DFT results

InGaPAs [P3m1] / HSEsol / computed smallest direct gap: 0.378 eV
alpha-Ga2O3 [R-3c], +3% biaxial strain in the (0001) plane / WC / computed smallest direct gap: 2.242 eV; vs experimental value: unstrained Ga2O3 (α (corundum), R-3c): smallest direct gap = 5.3 eV